{"formula": "near-interfacial F_i defect in an a-Al2O3/a-InGaZn4O7 stack", "case": "0.3 Å deep in a-Al2O3 from interface 1, 2 Al bonded in charge state +3, 1 Al + 1 Zn bonded in charge state -1", "xc": "HISS", "remark": "one site in one model; includes a wider rearrangement of the stack; involves a charge at which the stack's own anions bond to each other; the defect moves or rebonds away from this site; not converged with the cell's size; its depth differs with its charge; the same calculation in HSE06 missed its lab check", "(+3/-1) charge transition level above the VBM of amorphous InGaZn4O7 [eV]": 1.38}
{"formula": "near-interfacial O_i defect in an a-HfO2/a-InGaZn4O7 stack", "case": "on the a-HfO2 side, 0.1 Å from interface 2, bonds: 1 O at charge +2, 2 Hf and 1 In at charge -2", "xc": "TASK", "remark": "one site in one model; one charge is only metastable; the glass itself may hold the carrier; the defect moves or rebonds away from this site; not converged with the cell's size; its depth differs with its charge; the same calculation in HSE06 missed its lab check", "(-1/-2) charge transition level above the VBM of amorphous InGaZn4O7 [eV]": -0.03}